HCl adsorbed on hydroxylated hexagonal La2O3(0001), with 10.0 OH per nm² (coverage 0.83 per nm², intact) was studied in RPBE-D3//r2SCAN+rVV10 (remark: not checked against measurements; one of several forms of this termination; the surface is metastable, as it has a lower form; at best metastable, as a reacted form is lower in r2SCAN+rVV10), where its adsorption energy E_ads (negative = exothermic) equals -0.19 eV.
Rh(Me-amd)(CO)2 adsorbed on Rh(111) precovered with 23.5 B per nm² (1.57 nm² cell, Me-amd: N,N'-dimethylacetamidinate) was studied in RPBE//rev-vdW-DF2 (remark: the same calculation in rev-vdW-DF2 missed its lab check on clean surfaces; the surface itself rearranges; an adsorbed state may be short-lived; the layer has a lower arrangement that the search missed; the search may have missed a lower arrangement of the layer), where its E_ads (negative if bound) equals -0.25 eV.
Within r2SCAN with HSE06 band edges, Cl_i in rutile stannic oxide (atoms exchanged with reservoirs of the pure elements) (remark: a lower state may be missing; not checked against measurements) is found to have a midgap formation energy of 4.78 eV and an equilibrium charge state for a mid-gap Fermi level of 1 e.
an isolated pair of neutral N and Bi atoms (lowest electronic state found, relative to the separate atoms) was studied in scalar-relativistic CCSD(T) (remark: not checked against measurements; lacks spin-orbit coupling, which matters here), where its pair interaction energy at an interatomic distance of 1.4 Å equals 7.953 eV, its pair interaction energy at an interatomic distance of 1.5 Å equals 2.851 eV, its pair interaction energy at an interatomic distance of 1.6 Å equals -0.193 eV, its pair interaction energy at an interatomic distance of 1.8 Å equals -2.714 eV and its pair interaction energy at an interatomic distance of 2 Å equals -2.524 eV.
Within B2GP-PLYP-D3(BJ)//ωB97X-D3(BJ), the gas-phase dissociative electron attachment e⁻ + BMe2(SMe) → BMe2 + SMe⁻ (remark: not checked against measurements) is found to have a thermodynamic energy threshold E_thr at 0 K of 2.76 eV.
perovskite CaZrO3 ((001) film at 0% biaxial strain, space group Pnma, pseudocubic axes a ≤ b, single domain at 0 K and fixed strain) was studied in LDA (remark: not checked against measurements), where its mean static relative permittivity equals 37.8, its static relative permittivity along the film normal equals 28.3, its zero-frequency relative permittivity along a equals 27.6, its static εr along b equals 57.6 and its static k value in the c direction equals 28.2.
The H_i-B_Al complex in wurtzite aluminum nitride [P6_3mc] (charge -1, Cs symmetry, local vibrational mode: the 4th highest of 5, in a phonon gap) was studied in r²SCAN (remark: its lab check passed, but had no case like this), where its ¹¹B→¹⁰B isotope shift of the harmonic frequency for the defect's B atom equals 6.3 1/cm and its harmonic ¹⁴N → ¹⁵N isotope shift for an N atom 1.64 Å from the defect B atom equals -2.2 1/cm.
Fe_i in 4H-silicon carbide (4H structure, charge state -2, electron-phonon scattering not included, defect density 1e20 cm^-3) was studied in HSE06 (partly with r2SCAN force constants) + T-matrix and Boltzmann transport (remark: the same calculation in r2SCAN missed its lab check on dopants that give free carriers; the defect's scattering is probably a little low; from a small supercell, whose images affect the defect strongly), where its average phonon-defect scattering rate at 2 THz equals 0.43 ns⁻¹, its average phonon-defect scattering rate at 3 THz equals 2.6 ns⁻¹, its average phonon-defect scattering rate at 4 THz equals 11 ns⁻¹, its average phonon-defect scattering rate at 6 THz equals 120 ns⁻¹, its average phonon-defect scattering rate at 8 THz equals 160 ns⁻¹ and its average phonon-defect scattering rate at 12 THz equals 88 ns⁻¹.